Simulation summary

Task: estimate the r2SCAN result for an O atom (bonded to 1 Ga and 3 Zn; 3.72 Å from the defect) at an O vacancy holding one H (charge -1; as H on metal; the missing O was bonded to 3 In; nearest metals In at 1.9 Å, In at 2.2 Å, In at 2.2 Å, Zn at 3.5 Å and Zn at 3.5 Å) in non-crystalline In–Ga–Zn oxide with [In]:[Ga]:[Zn] = 3:1:2 (remark: not checked against measurements; a learned potential made the glass; it may ionize in a larger cell; metals trap two of the electrons, and in HSE06 such forms are almost never as stable as charge +1; includes a lasting rearrangement of the glass; without the cell's charged background, about 0.2 eV higher per unit of positive charge; with the core hole its sign may differ).
Answer: initial-state O 1s core-level binding energy shift relative to the O average in the defect-free film -0.15 eV and initial-state ΔBE(O 1s) vs. the same atom without the defect 0.12 eV

Task: estimate the LAK on r2SCAN geometries result for a Ga atom (neighbours O at 1.82, 1.86, 1.86 and 1.87 Å; nearest metal Ga at 3.11 Å; 4.95 Å from the defect) at an O vacancy with one H 2.1 Å away (charge 0; as H on metal; the missing O was bonded to 3 Ga; the metals nearest to the vacant site are Ga at 1.1 Å, Ga at 1.8 Å, Ga at 3.0 Å, Ga at 3.5 Å and Ga at 3.7 Å) in am-Ga2O3 (remark: a learned potential made the glass; this form is never the stable one in HSE06).
Answer: integrated s spin density within the atom's PAW sphere 0.001 electrons, p-orbital spin population in the atom's PAW sphere 0.001 electrons and local d spin magnetization in the PAW sphere 0.000 electrons

Task: estimate the HSE06 result for N_O point defect close to the interface of amorphous HfO2 on amorphous InGa3Zn2O8 (1.5 Å into the amorphous InGa3Zn2O8 from interface 1, at a site bonded to 2 Ga + 1 Hf) (remark: one site in one model; one charge is only metastable; the glass itself may hold the carrier; includes a wider rearrangement of the stack; not converged with the cell's size; this method missed its lab check).
Answer: E(+1/0) − EV, with EV of amorphous InGa3Zn2O8 3.43 eV, separation between the amorphous InGa3Zn2O8 conduction-band edge and the +1/0 trap level, EC − Et -0.57 eV, E(+1/0) − EV, with EV of amorphous HfO2 2.92 eV and separation between the amorphous HfO2 conduction-band edge and the +1/0 trap level, EC − Et 2.64 eV

Q: What does r2SCAN-D4/SMD//B3LYP-D4 with 12 explicit outer waters give for the aqueous equilibrium [Sc(H2O)7]³⁺ + Cl⁻ ⇌ [ScCl(H2O)5]²⁺ + 2 H2O (remark: the same calculation in ωB97M-V/SMD missed its lab check; the method's mean absolute error on like measurements is 2.9 log units)?
A: The log₁₀ K_bind (25 °C) is -2.0.

Task: estimate the optB88-vdW//rev-vdW-DF2 result for adsorbed HCl splitting into Cl* and H* on the Al/Rh-terminated RhAl (110) facet precovered with 8.9 O per nm² (1.01 nm² cell) (remark: the same calculation in rev-vdW-DF2 missed its lab check on clean surfaces' barriers; the saddle has no imaginary mode on a rigid slab; the surface itself rearranges; may include a further rebuilding of the surface; the clean surface's value is doubtful).
Answer: ETS(covered) − ETS(clean), both relative to the gas phase -0.23 eV

Q: What does RPBE on r2SCAN geometries give for Li_Ir in a-Ir45Ta55 (mean over sites) (remark: not checked against measurements; a learned potential made the glass; only 1 site gave a value; sites were chosen for an easy hop of the host's atom)?
A: The vacancy-mediated migration barrier into an adjacent Ir vacancy is 0.99 eV.

Task: estimate the rev-vdW-DF2 result for the reaction Ru(EtCp)(dmpd)* → Ru(EtCp)* + dmpd* on Ru(10-15) precovered with 1.2 dmpd per nm² (1.69 nm² cell, dmpd: 2,4-dimethylpentadienyl).
Answer: Ru-C separation at the saddle point for the dissociating bond 2.52 Å, TS imaginary mode frequency with a frozen slab (absolute value) 160 cm^-1, q_Bader(ads) at the TS -0.59 e and zero-point energy contribution to the forward activation barrier -0.01 eV

Task: estimate the RPBE//rev-vdW-DF2 result for TaCl5* dissociation into TaCl4* and Cl* on Al-terminated Al3Ta(110) with 17.9 preadsorbed Ta atoms per nm² (1.4 nm² cell) (remark: further bonds break past the saddle).
Answer: apparent activation energy relative to the gas-phase reactant -4.87 eV and ETS(covered) − ETS(clean), both relative to the gas phase -4.25 eV